Calculated properties

second transition state in the aqueous cleavage of the Si-Si bond of SiH(SiH3)2-SiH3 (a cluster model of silicon) by water (helped by ethylenediamine), 3 further explicit waters, etchant at 1 mol/L, associative path; at this point: Si-Si breaks and H transfer; B3LYP-D4/C-PCM; Si-Si distance (bond to the leaving group): 3.120 Å; magnitude of the imaginary frequency: 918 cm-1
second transition state in the aqueous cleavage of the Si-Si bond of SiF2-Si on an edge of a ten-atom cage cut from silicon and capped with H, as on a (100) face (a cluster model of silicon) by F⁻, 3 further explicit waters, etchant at 1 mol/L, associative path; at this point: Si-O forms and Si-Si breaks; B3LYP-D4/C-PCM; Si-Si distance (bond to the leaving group): 3.763 Å; magnitude of the imaginary frequency: 156 cm-1; Si-O distance (forming bond): 2.260 Å; angle between the forming bond and the bond to the leaving group: 98 degrees
the intermediate in the aqueous oxidation of the Si-Si bond of Si(SiH3)2(OH)-SiH3 (a cluster model of silicon) by HO2⁻, 1 further explicit water, etchant at 1 mol/L, multistep oxidation; at this point: adduct; B3LYP-D4/C-PCM; Si-Si distance (bond to the leaving group): 2.355 Å
gas-phase oxidative addition MoCp(CO)(NO) + Si2H6 → Mo(SiH3)2Cp(CO)(NO); ωB97X-D3(BJ); Si-Si distance (broken bond, in the product): 4.68 Å; Si-Si Mayer bond order (broken bond, in the product): 0.00; Mo-Si distance (new bond in the product): 2.51 Å; Mo-Si Mayer bond order (new bond in the product): 0.82; Hirshfeld charge on the Mo in the product: 0.31 e
first transition state in the aqueous cleavage of the Si-Si bond of SiF-Si under the dimer of a nine-atom cage cut from Si(100) and capped with H (a cluster model of silicon) by OH⁻, 3 further explicit waters, etchant at 1 mol/L, associative path; at this point: Si-O forms and H transfer; B3LYP-D4/C-PCM; Si-Si distance (bond to the leaving group): 2.350 Å; magnitude of the imaginary frequency: 810 cm-1; Si-O distance (forming bond): 2.886 Å; angle between the forming bond and the bond to the leaving group: 77 degrees
the second transition state in the aqueous oxidation of the Si-Si bond of SiH2(OH)-SiH2SiH3 (a cluster model of silicon) by HO2⁻, 3 further explicit waters, etchant at 1 mol/L, multistep oxidation; at this point: Si-O forms, Si-Si breaks, O-O breaks and H transfer; B3LYP-D4/C-PCM; Si-Si distance (bond to the leaving group): 2.513 Å; magnitude of the imaginary frequency: 341 cm-1
the second transition state in the aqueous cleavage of the Si-Si bond of SiH2(SiH3)-SiH3 (a cluster model of silicon) by water (helped by ethylenediamine), 3 further explicit waters, etchant at 1 mol/L, associative path; at this point: Si-Si breaks; B3LYP-D4/C-PCM; Si-Si distance (bond to the leaving group): 2.859 Å; magnitude of the imaginary frequency: 56 cm-1
third intermediate in the aqueous cleavage of the Si-Si bond of SiH3-SiH3 (a cluster model of silicon) by HF2⁻, 3 further explicit waters, etchant at 1 mol/L, associative path; at this point: with the bond broken and a new group on the center; B3LYP-D4/C-PCM; Si-Si distance (bond to the leaving group): 4.410 Å
intermediate in the aqueous cleavage of the Si-Si bond of Si(BH3⁻)(SiH3)(OH)-SiH3 (a cluster model of silicon with boron) by HF, 3 further explicit waters, etchant at 1 mol/L, direct path with no adduct; at this point: with the bond broken and a new group on the center; B3LYP-D4/C-PCM; Si-Si distance (bond to the leaving group): 4.288 Å; Si-F distance (new bond): 1.671 Å; angle between the new bond and the bond to the leaving group: 102 degrees
first transition state in the aqueous cleavage of the Si-Si bond of SiF-Si at a corner of a ten-atom cage cut from silicon and capped with H, as on a (111) face (a cluster model of silicon) by HF2⁻, 3 further explicit waters, etchant at 1 mol/L, associative path; at this point: Si-F forms; B3LYP-D4/C-PCM; Si-Si distance (bond to the leaving group): 2.349 Å; magnitude of the imaginary frequency: 95 cm-1; Si-F distance (forming bond): 2.149 Å; angle between the forming bond and the bond to the leaving group: 85 degrees
the second intermediate in the aqueous cleavage of the Si-Si bond of Si(SiH3)(CH3)(OH)-SiH3 (a cluster model of silicon with carbon) by F⁻, 3 further explicit waters, etchant at 1 mol/L, associative path; at this point: with the bond broken and a new group on the center; B3LYP-D4/C-PCM; Si-Si distance (bond to the leaving group): 4.174 Å; Si-F distance (new bond): 1.654 Å; angle between the new bond and the bond to the leaving group: 107 degrees
the intermediate in the aqueous oxidation of the Si-Si bond of SiH2(OH)-SiH2OH (a cluster model of silicon) by peracetic acid, 3 further explicit waters, etchant at 1 mol/L, multistep oxidation; at this point: adduct; B3LYP-D4/C-PCM; Si-Si distance (bond to the leaving group): 2.379 Å
the first transition state in the aqueous cleavage of the Si-Si bond of Si(OH)-Si under the dimer of a nine-atom cage cut from Si(100) and capped with H (a cluster model of silicon) by OH⁻, 3 further explicit waters, etchant at 1 mol/L, associative path; at this point: Si-O forms and H transfer; B3LYP-D4/C-PCM; Si-Si distance (bond to the leaving group): 2.353 Å; magnitude of the imaginary frequency: 100 cm-1; Si-O distance (forming bond): 2.522 Å; angle between the forming bond and the bond to the leaving group: 84 degrees
the second transition state in the aqueous oxidation of the Si-Si bond of Si(OH)3-SiH3 (a cluster model of silicon) by H2O2, no further explicit waters, etchant at 1 mol/L, multistep oxidation; at this point: Si-O forms, Si-Si breaks, O-O breaks and H transfer; B3LYP-D4/C-PCM; Si-Si distance (bond to the leaving group): 2.462 Å; magnitude of the imaginary frequency: 470 cm-1
second transition state in the aqueous oxidation of the Si-Si bond of Si(OSiH3)(SiH3)(OH)-SiH3 (a cluster model of silicon with oxygen) by H2O2, 3 further explicit waters, etchant at 1 mol/L, multistep oxidation; at this point: Si-O forms, Si-Si breaks, O-O breaks and 3 H transfers; B3LYP-D4/C-PCM; Si-Si distance (bond to the leaving group): 2.464 Å; magnitude of the imaginary frequency: 405 cm-1
third intermediate in the aqueous cleavage of the Si-Si bond of SiF-Si under the dimer of a nine-atom cage cut from Si(100) and capped with H (a cluster model of silicon) by HF2⁻, 3 further explicit waters, etchant at 1 mol/L, associative path; at this point: with the bond broken and a new group on the center; B3LYP-D4/C-PCM; Si-Si distance (bond to the leaving group): 6.631 Å
second transition state in the aqueous cleavage of the Si-Si bond of Si(SiH3)2F-SiH3 (a cluster model of silicon) by HF, 3 further explicit waters, etchant at 1 mol/L, associative path; at this point: Si-Si breaks and H transfer; B3LYP-D4/C-PCM (remark: the vibrations don't confirm a saddle); Si-Si distance (bond to the leaving group): 3.269 Å; magnitude of the imaginary frequency: 24 cm-1
second transition state in the aqueous cleavage of the Si-Si bond of Si(SiH3)F2-SiH3 (a cluster model of silicon) by H3PO4, 3 further explicit waters, etchant at 1 mol/L, associative path; at this point: Si-Si breaks and 2 H transfers; B3LYP-D4/C-PCM; Si-Si distance (bond to the leaving group): 3.030 Å; magnitude of the imaginary frequency: 127 cm-1
the transition state in the aqueous cleavage of the Si-Si bond of SiH(SiH3)2-SiH3 (a cluster model of silicon) by water (helped by HF), 3 further explicit waters, etchant at 1 mol/L, direct path with no adduct; at this point: Si-O forms, Si-Si breaks and 5 H transfers; B3LYP-D4/C-PCM; Si-Si distance (bond to the leaving group): 3.339 Å; magnitude of the imaginary frequency: 425 cm-1; Si-O distance (forming bond): 1.720 Å; angle between the forming bond and the bond to the leaving group: 179 degrees
first transition state in the aqueous oxidation of the Si-Si bond of Si(OH)3-SiH3 (a cluster model of silicon) by H2O2 with HCl, 3 further explicit waters, etchant at 1 mol/L, its parts already together, multistep oxidation; at this point: Si-O forms; B3LYP-D4/C-PCM; Si-Si distance (bond to the leaving group): 2.343 Å; magnitude of the imaginary frequency: 70 cm-1; Si-O distance (forming bond): 2.268 Å; angle between the forming bond and the bond to the leaving group: 84 degrees
second intermediate in the aqueous cleavage of the Si-Si bond of Si(OSiH3)3-SiH3 (a cluster model of silicon under its native oxide) by OH⁻, 3 further explicit waters, etchant at 1 mol/L, associative path; at this point: with the bond broken and a new group on the center; B3LYP-D4/C-PCM; Si-Si distance (bond to the leaving group): 3.962 Å
second intermediate in the aqueous cleavage of the Si-Si bond of Si(OH)3-SiH3 (a cluster model of silicon) by water, 3 further explicit waters, in pure water, associative path; at this point: with the bond broken and a new group on the center; B3LYP-D4/C-PCM; Si-Si distance (bond to the leaving group): 4.217 Å
first intermediate in the aqueous cleavage of the Si-Si bond of Si(SiH3)(SnH3)(OH)-SiH3 (a cluster model of SiGeSn) by OH⁻, 3 further explicit waters, etchant at 1 mol/L, associative path; at this point: adduct; B3LYP-D4/C-PCM; Si-Si distance (bond to the leaving group): 2.355 Å
Ru(CO)3 + Si2H6 → Ru(SiH3)2(CO)3 (gas phase, oxidative addition); ωB97X-D3(BJ); Si-Si distance (broken bond, in the product): 3.16 Å; Si-Si Mayer bond order (broken bond, in the product): 0.06; Ru-Si distance (shorter new bond in the product): 2.33 Å; Ru-Si Mayer bond order (shorter new bond in the product): 0.95; Ru-Si distance (longer new bond in the product): 2.43 Å; Ru-Si Mayer bond order (longer new bond in the product): 0.80
second transition state in the aqueous cleavage of the Si-Si bond of Si(OSiH3)(SiH3)(OH)-SiH3 (a cluster model of silicon with oxygen) by HF, 3 further explicit waters, etchant at 1 mol/L, associative path; at this point: Si-Si breaks and 3 H transfers; B3LYP-D4/C-PCM; Si-Si distance (bond to the leaving group): 3.489 Å; magnitude of the imaginary frequency: 67 cm-1
the gas-phase silylation SiHCl3 + SiHCl3 → Si2Cl6 + H2; ωB97X-D3(BJ); Si-Si distance (new bond in the first product): 2.31 Å; Si-Si Mayer bond order (new bond in the first product): 0.90; Hirshfeld charge on the Si at the reaction site in the first product: 0.24 e; H-H distance (new bond in the second product): 0.76 Å; H-H Mayer bond order (new bond in the second product): 1.00
first transition state in the aqueous oxidation of the Si-Si bond of SiH2(OH)-SiH2PH2 (a cluster model of phosphorus-doped silicon) by H2O2, 3 further explicit waters, etchant at 1 mol/L, multistep oxidation; at this point: Si-O forms and H transfer; B3LYP-D4/C-PCM; Si-Si distance (bond to the leaving group): 2.360 Å; magnitude of the imaginary frequency: 404 cm-1; Si-O distance (forming bond): 1.996 Å; angle between the forming bond and the bond to the leaving group: 86 degrees
third transition state in the aqueous cleavage of the Si-Si bond of SiH3-SiH3 (a cluster model of silicon) by HF2⁻, 3 further explicit waters, etchant at 1 mol/L, associative path; at this point: Si-F forms and H transfer; B3LYP-D4/C-PCM; Si-Si distance (bond to the leaving group): 4.231 Å; magnitude of the imaginary frequency: 92 cm-1; Si-F distance (forming bond): 2.392 Å; angle between the forming bond and the bond to the leaving group: 104 degrees
third transition state in the aqueous cleavage of the Si-Si bond of SiH2(OH)-Si(SiH3)2GeH3 (a cluster model of SiGe) by HF, 3 further explicit waters, etchant at 1 mol/L, associative path; at this point: H transfer; B3LYP-D4/C-PCM; Si-Si distance (bond to the leaving group): 4.730 Å; magnitude of the imaginary frequency: 199 cm-1
the first transition state in the aqueous cleavage of the Si-Si bond of Si(OH)3-SiH3 (a cluster model of silicon) by water, 2 further explicit waters, in pure water, associative path; at this point: Si-O forms and 2 H transfers; B3LYP-D4/C-PCM; Si-Si distance (bond to the leaving group): 2.368 Å; magnitude of the imaginary frequency: 378 cm-1; Si-O distance (forming bond): 1.798 Å; angle between the forming bond and the bond to the leaving group: 88 degrees
second intermediate in the aqueous cleavage of the Si-Si bond of SiH2(OH)-Si(GeH3)3 (a cluster model of SiGe) by F⁻, 3 further explicit waters, etchant at 1 mol/L, associative path; at this point: with the bond broken and a new group on the center; B3LYP-D4/C-PCM; Si-Si distance (bond to the leaving group): 3.832 Å; Si-F distance (new bond): 1.633 Å; angle between the new bond and the bond to the leaving group: 163 degrees
intermediate in the aqueous oxidation of the Si-Si bond of SiH2(OH)-SiH2BH3⁻ (a cluster model of boron-doped silicon) by peracetic acid, 3 further explicit waters, etchant at 1 mol/L, multistep oxidation; at this point: adduct; B3LYP-D4/C-PCM; Si-Si distance (bond to the leaving group): 2.361 Å